Calculated properties

vdW-DF2 gives the TMA precursor adsorbed on bare TiN(100) (adsorbed as the whole molecule, 0.86 per square nanometre) a shortest Al-N bond length between adsorbate and surface of 2.00 angstrom.
r2SCAN+rVV10 predicts that AlMe2(OiPr) adsorbed on a free monolayer of h-BN (adsorbed as the whole molecule, 0.74 per square nanometre) has a shortest Al-N bond length between adsorbate and surface of 2.09 angstrom, a shortest O-B bond length between adsorbate and surface of 1.64 angstrom, a maximum change in Al–O bond length upon adsorption of 0.101 angstrom, a maximum change in C–O bond length upon adsorption of 0.021 angstrom and a maximum change in Al–C bond length upon adsorption of 0.016 angstrom.